GAM gives NaIn2Br3 (Immm) an average electron effective mass of 0.46 m_0.